Relaxed structures from a DFT study of the aqueous equilibrium [Mn(C2H7NO)(H2O)4]²⁺ + C2H7NO ⇌ [Mn(C2H7NO)2(H2O)2]²⁺ + 2 H2O; ligand, in any protonation state: ethanolamine

They can include metastable forms and fragments. Learned potentials proposed many of the starting structures.

A dissolved species (4 C, 20 H, 1 Mn, 2 N and 5 O atoms, charge +2, sextet), relaxed in B3LYP-D4 in a continuum of water:
32
pbc="F F F"
Mn 0.041 -0.419 0.944
N -0.096 -2.572 0.305
C -0.104 -2.628 -1.172
C 1.007 -1.744 -1.72
O 0.925 -0.42 -1.169
H -0.931 -3.027 0.679
H 0.7 -3.103 0.67
H 0.025 -3.655 -1.553
H -1.08 -2.258 -1.521
H 1.991 -2.141 -1.426
H 0.963 -1.702 -2.818
N 0.178 1.829 1.015
C 0.471 2.65 -0.183
C -0.685 2.742 -1.161
O -0.973 1.463 -1.76
H 0.922 1.991 1.699
H -0.671 2.187 1.464
H 1.356 2.232 -0.683
H 0.715 3.685 0.11
H -0.413 3.459 -1.951
H -1.59 3.114 -0.651
O -2.064 -0.098 0.186
O 2.092 -0.694 1.808
O -0.722 -0.678 3.011
H 0.286 0.139 -1.664
H -1.487 1.596 -2.571
H -1.897 0.428 -0.632
H -2.545 -0.889 -0.102
H 2.833 -0.535 1.202
H 2.301 -0.183 2.607
H -1.469 -0.126 3.296
H -0.081 -0.644 3.739

A dissolved species (4 C, 22 H, 1 Mn, 2 N and 6 O atoms, charge +2, sextet), relaxed in B3LYP-D4 in a continuum of water:
35
pbc="F F F"
Mn 0.724 0.4 -0.081
N 0.954 0.921 2.103
C -0.192 1.379 2.923
C -1.095 0.249 3.375
O -1.734 -0.377 2.251
H 1.433 0.16 2.595
H 1.64 1.679 2.061
H -0.769 2.112 2.34
H 0.163 1.886 3.836
H -0.511 -0.506 3.931
H -1.859 0.662 4.051
N 0.834 0.045 -2.306
C 0.439 -1.243 -2.922
C -1.062 -1.415 -3.038
O -1.674 -1.482 -1.74
H 1.823 0.208 -2.512
H 0.342 0.808 -2.781
H 0.867 -2.063 -2.326
H 0.847 -1.326 -3.943
H -1.265 -2.346 -3.59
H -1.5 -0.574 -3.605
O -0.024 -1.662 0.484
O -1.493 0.85 -0.236
O 1.187 2.579 -0.501
O 2.913 -0.156 -0.001
H -2.473 -0.922 2.563
H -2.569 -1.845 -1.824
H -0.642 -1.422 1.212
H -0.62 -1.881 -0.266
H -1.828 0.561 0.641
H -1.77 0.124 -0.842
H 1.942 2.763 -1.083
H 0.453 3.099 -0.867
H 3.272 -0.703 -0.719
H 3.246 -0.562 0.816

A dissolved species (4 C, 18 H, 1 Mn, 2 N and 4 O atoms, charge +2, sextet), relaxed in B3LYP-D4 in a continuum of water:
29
pbc="F F F"
Mn -0.159 -0.613 -0.033
N 1.656 -0.744 1.265
C 1.77 0.48 2.088
C 0.417 0.841 2.669
O -0.503 0.96 1.566
H 1.582 -1.566 1.871
H 2.509 -0.877 0.718
H 2.496 0.363 2.909
H 2.121 1.294 1.437
H 0.063 0.055 3.357
H 0.476 1.795 3.215
N -1.773 0.284 -1.292
C -1.26 1.489 -1.979
C 0.114 1.211 -2.555
O 0.947 0.755 -1.472
H -2.6 0.523 -0.74
H -2.089 -0.403 -1.982
H -1.93 1.825 -2.788
H -1.191 2.299 -1.237
H 0.063 0.429 -3.331
H 0.538 2.126 -2.997
O 0.256 -2.352 -1.361
O -1.397 -2.051 1.132
H -1.405 1.104 1.892
H 1.815 0.48 -1.805
H 0.868 -2.202 -2.1
H 0.543 -3.185 -0.953
H -1.925 -1.681 1.859
H -1.999 -2.64 0.65

A dissolved species (4 C, 20 H, 1 Mn, 2 N and 5 O atoms, charge +2, sextet), relaxed in B3LYP-D4 in a continuum of water:
32
pbc="F F F"
Mn 0.033 0.601 0.011
N 0.17 -1.402 -3.126
C -0.3 -2.425 -2.155
C 0.694 -2.674 -1.044
O 0.891 -1.495 -0.249
H -0.437 -1.387 -3.953
H 1.119 -1.61 -3.459
H -1.265 -2.084 -1.757
H -0.462 -3.373 -2.687
H 1.663 -2.989 -1.466
H 0.306 -3.491 -0.414
N -0.628 2.487 1.057
C -0.991 2.182 2.457
C 0.042 1.261 3.076
O 0.12 0.081 2.254
H 0.133 3.171 1.035
H -1.417 2.93 0.581
H -1.972 1.684 2.454
H -1.076 3.091 3.074
H -0.254 0.988 4.1
H 1.031 1.75 3.109
O 2.232 1.126 0.349
O 0.084 0.932 -2.005
O -2.086 -0.186 0.147
H 0.15 -0.379 -2.685
H 1.63 -1.647 0.36
H 0.856 -0.478 2.546
H 2.667 1.571 -0.396
H 2.408 1.689 1.12
H -0.63 1.467 -2.379
H -2.498 -0.444 -0.692
H -2.213 -0.946 0.738

A dissolved species with 12 outer waters (4 C, 42 H, 1 Mn, 2 N and 16 O atoms, charge +2, sextet), relaxed in B3LYP-D4 in a continuum of water:
65
pbc="F F F"
Mn 0.159 0.055 -0.415
N 1.979 0.234 0.879
C 2.139 1.643 1.291
C 0.808 2.207 1.756
O -0.16 2.001 0.722
H 1.871 -0.363 1.703
H 2.821 -0.094 0.402
H 2.881 1.76 2.098
H 2.499 2.211 0.42
H 0.477 1.699 2.676
H 0.914 3.283 1.974
N -1.429 0.609 -1.896
C -0.95 1.731 -2.727
C 0.481 1.477 -3.168
O 1.272 1.262 -1.993
H -2.318 0.848 -1.446
H -1.626 -0.203 -2.486
H -1.579 1.889 -3.618
H -0.991 2.646 -2.119
H 0.531 0.588 -3.818
H 0.862 2.344 -3.733
O 0.668 -1.862 -1.436
O -1.035 -1.129 1.021
H -1.077 2.103 1.093
H 2.166 0.907 -2.223
H 1.147 -1.789 -2.305
H 1.254 -2.422 -0.865
H -1.277 -0.682 1.872
H -1.883 -1.48 0.648
O 0.947 -0.637 4.171
H 1.59 0.065 3.99
H 0.08 -0.254 3.909
O 0.801 -2.754 2.347
H 1.004 -2.076 3.031
H 0.09 -2.322 1.822
O -3.749 4.456 2.5
H -4.675 4.383 2.779
H -3.763 5.113 1.786
O -4.01 0.699 -0.171
H -3.867 -0.277 -0.175
H -4.963 0.826 -0.285
O 3.666 0.11 -2.487
H 4.431 0.577 -2.854
H 4.004 -0.432 -1.726
O -3.299 -1.958 -0.2
H -3.822 -2.682 0.173
H -2.844 -2.322 -1.007
O -1.802 -2.741 -2.292
H -1.784 -3.687 -2.5
H -0.894 -2.524 -1.969
O -1.631 0.141 3.352
H -2.333 -0.278 3.872
H -2.052 0.919 2.902
O 4.466 -1.537 -0.495
H 4.924 -1.212 0.294
H 3.751 -2.134 -0.165
O 2.018 -1.665 -3.769
H 2.479 -2.49 -3.983
H 2.721 -1.051 -3.45
O 2.38 -3.16 0.231
H 2.528 -4.114 0.141
H 1.892 -3.036 1.092
O -2.623 2.063 1.748
H -3.063 2.912 1.989
H -3.202 1.606 1.088

A dissolved species with 12 outer waters (4 C, 44 H, 1 Mn, 2 N and 17 O atoms, charge +2, sextet), relaxed in B3LYP-D4 in a continuum of water:
68
pbc="F F F"
Mn 1.016 -0.47 -0.163
N 1.216 -2.606 -0.845
C 1.397 -2.648 -2.31
C 2.474 -1.657 -2.725
O 2.193 -0.348 -2.206
H 0.386 -3.142 -0.58
H 2.006 -3.062 -0.383
H 1.674 -3.654 -2.669
H 0.44 -2.376 -2.78
H 3.447 -1.953 -2.305
H 2.563 -1.62 -3.82
N 0.864 1.783 -0.18
C 1.197 2.618 -1.356
C 0.191 2.513 -2.487
O 0.204 1.219 -3.106
H 1.482 2.055 0.588
H -0.076 2.024 0.144
H 2.197 2.337 -1.714
H 1.239 3.683 -1.072
H 0.439 3.28 -3.239
H -0.823 2.727 -2.106
O -0.966 -0.38 -1.248
O 2.913 -0.372 0.974
O -0.122 -0.871 1.65
H 1.541 0.138 -2.767
H -0.471 1.217 -3.836
H -0.696 0.054 -2.09
H -1.405 -1.248 -1.448
H 3.59 0.068 0.405
H 2.809 0.189 1.78
H -0.733 -0.111 1.867
H 0.364 -1.065 2.492
O -2.859 1.357 -0.378
H -3.662 0.847 -0.191
H -2.196 0.684 -0.685
O -1.263 -1.274 5.455
H -1.458 -2.086 5.947
H -1.961 -1.218 4.752
O 0.208 2.867 3.026
H 0.983 2.258 3.094
H 0.462 3.521 2.358
O 2.28 1.035 3.254
H 1.87 0.249 3.692
H 2.994 1.322 3.843
O -1.853 1.355 -4.825
H -2.509 1.694 -4.164
H -2.19 0.49 -5.101
O -2.174 -2.78 -1.381
H -2.225 -2.861 -0.397
H -3.094 -2.762 -1.683
O 1.039 -1.244 4.065
H 1.566 -2.038 4.243
H 0.232 -1.302 4.647
O -2.073 -2.762 1.373
H -1.792 -3.607 1.756
H -1.289 -2.162 1.458
O -3.08 -0.971 3.425
H -2.698 -0.151 3.041
H -2.871 -1.66 2.761
O 4.4 0.795 -1.007
H 3.677 0.468 -1.591
H 5.198 0.336 -1.307
O -3.479 2.429 -2.901
H -4.433 2.311 -3.02
H -3.285 2.076 -2.001
O -1.767 1.172 2.197
H -2.133 1.421 1.319
H -1.117 1.87 2.463
